Calculated properties

the gas-phase dissociation AlCl3(py) → AlCl2(py) + Cl (py: pyridine) was studied in ωB97M-V//ωB97X-D3(BJ) (remark: not checked against measurements), where its BDE at 0 K equals 5.47 eV.